DFT results

Task: estimate the DFT-r2SCAN result for VNa2S2F (C2/m, monoclinic) (8 GPa).
Answer: magnetization M 0.00 Bohr magnetons per atom

Q: What does DFT-r2SCAN give for Sn2V (Fddd, orthorhombic)?
A: The bulk modulus K is 103 GPa.

Q: What does rMS-RPBEl give for CuGaTe2 (Pm) (-1.6% biaxial strain in the (001) plane)?
A: The electronic density of states near the Fermi level (within about 0.2 eV) is 0.050 states/eV per atom.

Task: estimate the PET-OMat-S (machine-learned potential) result for PbGeAs2 (Fdd2, orthorhombic) (remark: doubtful: it relaxed to a cell whose proportions differ from the given one's by over 8%; without LO-TO splitting).
Answer: highest-frequency Γ mode without LO–TO splitting 235 cm⁻¹

Task: estimate the DFT-PBEsol result for HgLi2SiS3Se (Cm, monoclinic).
Answer: elastic-constant Debye temperature T_D 247.0 K

Q: What does DFT-PBEsol give for InIrPdCa2 (Pmmn, orthorhombic) (Pmmn site ordering, fraction of unlike pairs = 100%)?
A: The theoretical energy band gap is 0.00 eV.

Q: What does DFT (LDA) give for ZrKCs2OF5 (I4mm, tetragonal) (remark: doubtful)?
A: The harmonic average of the effective mass of holes over crystal directions is 3.550 m0.

Task: estimate the mBJ result for Cd3Be2SSe4 (I-4m2, tetragonal) (under biaxial strain of +3% in the (001) plane).
Answer: harmonic average of the effective mass of holes over crystal directions 0.529 m0

Q: What does SCAN give for CsPH (P1)?
A: The conduction-band effective mass is 0.54 m0.

Task: estimate the BEEF-vdW result for NiPdCo4 (Cm, monoclinic).
Answer: theoretical energy band gap 0.00 eV

Q: What does revTPSS give for MnFe (Pm-3m, cubic) (remark: doubtful: it includes the strain energy of another functional's geometry)?
A: The E − E(Pmma) is 111.5 meV per atom.

Task: estimate the DFT-r2SCAN result for InB3Al4N8 (R3m, rhombohedral).
Answer: theoretical density 4.089 g/cm³, mean nearest-neighbour distance 1.723 Å, length of lattice vector a 2.967 Å, c lattice constant 58.67 Å and average distance from the B site to its 4 nearest neighbors 1.724 Å

Q: What does vdW-DF-cx give for PdPtAu7 (P-31m) (remark: doubtful: it includes the strain energy of another functional's geometry)?
A: The formation energy from the elements is -0.01 eV per atom.

Q: What does MACE-MPA-0 (machine-learned potential) give for Ga2Ir4VMg (P4/mmm, tetragonal)?
A: The bulk modulus K is 221 GPa.

Task: estimate the MACE-MPA-0 (machine-learned potential) result for SrNiGa6 (P4/mmm).
Answer: lowest zone-center optical phonon frequency (negative if imaginary) 52.23 cm⁻¹

Q: What does BEEF-vdW give for Cs2CrF2I4 (I4/mmm)?
A: The formation energy from the elements is -1.64 eV per atom.

Q: What does r²SCAN+D3(BJ) give for SnVSe2Te2 (P2/m, monoclinic) (remark: not the ground state; doubtful: it relaxed to a cell whose proportions differ from the given one's by over 8%)?
A: The electronic density of states near the Fermi level (within about 0.2 eV) is 0.497 states/eV per atom, the DOS spin polarization near E_F is 43.28 %, the Voigt–Reuss–Hill shear modulus is 12.97 GPa, the polycrystalline Young's modulus (Hill) is 33.63 GPa, the highest spin moment of any atom is 1.717 μB and the VRH Poisson's ratio is 0.296.

Task: estimate the PBEsol+DMFT result for Al6CrTa (P4/mmm, tetragonal).
Answer: theoretical energy band gap 0.00 eV

Q: What does DFT-HSE06 give for TiNiCu2 (P4/nmm)?
A: The formation energy from the elements is -0.16 eV per atom.

Q: What does AM05 give for MoPb2O5 (I4mm, tetragonal)?
A: The harmonic average of the effective mass of holes over crystal directions is 0.954 m0.

Q: What does DFT-HSE06 give for Na2Ge2Se5 (P21/c, monoclinic)?
A: The theoretical energy band gap is 2.77 eV.

Q: What does SevenNet-0+D3(BJ) (machine-learned potential) give for NpBr3 (P63/m, hexagonal)?
A: The formation energy from the elements is -1.47 eV per atom.
Experiment gives it a formation enthalpy of -725 kJ/mol (hexagonal, 298 K).

Task: estimate the DFT-r2SCAN result for Ni3Ru4 (I4/mmm, tetragonal).
Answer: mean atomic volume 12.4 Å^3/atom

Task: estimate the HSE06+D3(BJ) result for P4Te3S3 (Cm, monoclinic).
Answer: theoretical smallest valence-to-conduction band gap at the same k-point 1.003 eV